Computed values

NaSe₈Ti₅ [C2/m, No. 12], Naᵢ⁰, 28-atom supercell, elemental reference states / LDA (remark: doubtful: it includes the strain energy of another functional's geometry) / formation enthalpy -0.9 eV
Po₂SeTl₆ (001) [C2/m, No. 12], thickness t = 8.2 Å / HSE / IP 4.3 eV
CHfN₂Zr₃ [C2, No. 5] / mBEEF / density of states N(E) averaged over approximately EF ± 0.4 eV 0.489 states/eV per atom
AsCu₃Se₄ [Pmn2₁, No. 31], Seᵢ⁰, 32-atom supercell, elemental reference states / GGA-PBEsol / formation enthalpy 1.2 eV
Hf₅Pd₃ [P4/mmm, No. 123], Pt_Pd (site 1 of 2), on 1 of 12 sublattice sites / HLE17 / density of states N(E) averaged over approximately EF ± 0.4 eV 0.861 states/eV per atom
AsNV₂ (112̄0) [P6₃/mmc, No. 194], thickness t = 6.1 Å / GGA-PBEsol / surface energy per unit area 1.9 J m-2
silver aluminum sulfide [P3m1, No. 156], Fe_Ag, on 1 of 9 sublattice sites / GGA-PBEsol / total spin moment per cell 3 μB / largest local magnetic moment (spin contribution) 2.661 μB
1T-chromium ditelluride, Hᵢ⁰, Cr-rich environment, 27 atoms per supercell / r²SCAN (remark: doubtful: it includes the strain energy of another functional's geometry) / formation enthalpy 0.8 eV
Nb₈Ru (101) [I4/mmm, No. 139], thickness t = 6.1 Å / GAM / work function 3.6 eV
CaGa₄O₇ [C2/c, No. 15], Pd_Ga (site 1 of 2), x_Pd = 12.5% / GGA-PBEsol / total spin moment per cell 1 μB / largest local magnetic moment (spin contribution) 0.450 μB
β-dichromium nitride / HSE / density of states N(E) averaged over approximately EF ± 0.4 eV 0.617 states/eV per atom
S₃Te₅Zr₄ [Cm, No. 8] / r2SCAN+D3(BJ) / average nearest-neighbor distance around Te (CN = 3) 2.901 Å / average nearest-neighbor distance around S (CN = 3) 2.570 Å
Al2SiO5 [Pnnm], Cd substituting for Al (5-fold site), 1 in 8 / HSE (remark: doubtful: two programs disagree under PBEsol) / ΔE_sub 8.6 eV
molybdenum oxytetrachloride [I4, No. 79] / HSEsol / calculated width of the largest electronic gap close to EF 2.199 eV / calculated electronic gap between occupied and empty levels 2.199 eV
AuBiAs [P213], (001) surface, 13.1 Å film / BLYP / calculated Eg 0.0 eV
Ga₃NiSr (100) [I4mm, No. 107], thickness t = 10.7 Å / PET-OMat-S (machine-learned potential) / surface energy per unit area 0.8 J m-2
HfRhSi, (100)-cut slab, thickness ≈ 13 Å, Zr substituted for the outermost Hf / GGA-PBEsol / avg. NN distance rNN 2.491 Å / vertical distance between the top and bottom atoms 12.31 Å / substituent–host NN distance in the slab 2.596 Å
Cd8Zr3TiO16 [P2] / HSE / median optical excitation energy 8.661 eV
MgO₂Zn [P3m1, No. 156], In_Zn, on 1 of 9 sublattice sites / LDA (remark: doubtful: it includes the strain energy of another functional's geometry) / ΔE_sub 1.1 eV
Ga₂In₅Sn₄ [C2/m, No. 12], Pb_Sn (8-fold site), on 1 of 12 sublattice sites / GGA-PBEsol / ΔE_sub 0.1 eV
BeCl₃Rb [C2/m, No. 12], Ba_Rb, on 1 of 6 sublattice sites / HSE / lattice parameter along the a axis 11.40 Å / b-axis lattice constant 8.788 Å / lattice parameter c 5.446 Å / average distance from the dopant site to its 14 nearest neighbors 3.650 Å / change in cell volume per atom -1.294 %
A15 iron (001), thickness t = 7.2 Å / r2SCAN+rVV10 (remark: doubtful: it includes the strain energy of another functional's geometry) / surface energy per unit area 2.7 J m-2 [lab value: Fe (Im-3m): mean surface energy = 2.1 J/m² (generally measured just below the melting point)]
AlAuNiZr (101̄0) [P3̄m1, No. 164], thickness t = 7.4 Å / r²SCAN / density of states N(E) averaged over approximately EF ± 0.2 eV 0.675 states/eV per atom
Na4C4PN3 [Fmm2] / HSE / formation energy from the elements 0.0 eV per atom
CuHf₃Zn₈ [Cm, No. 8] / AM05 / density of states N(E) averaged over approximately EF ± 0.4 eV 0.608 states/eV per atom
GaMgRh [P31m, No. 157] / r²SCAN / lattice parameter along the a axis 6.446 Å / lattice parameter c 4.038 Å
AgAuMgY, (110)-cut slab, thickness ≈ 7 Å, In substituted for the outermost Ag / r²SCAN / work function 3.9 eV
Br₆Cs₂Mo [Fm3̄m, No. 225], S_Br, on 1 of 24 sublattice sites / AM05 (remark: doubtful: it includes the strain energy of another functional's geometry) / ΔE_sub 0.6 eV
Ag₃CaGa₃ (010) [P2₁/m, No. 11], thickness t = 10.9 Å / HSE / density of states N(E) averaged over approximately EF ± 0.2 eV 0.344 states/eV per atom
Hg3SSe2 [Cmc21] / AM05 / calculated electronic gap between occupied and empty levels 0.000 eV
MnNi2Al3 [P4/mmm], (110) surface, 4.0 Å film / GGA-PBEsol / surface energy per unit area 1.9 J m-2
Au₄Ta (110) [I4/mmm, No. 139], thickness t = 8.2 Å / r²SCAN / density of states N(E) averaged over approximately EF ± 0.2 eV 0.559 states/eV per atom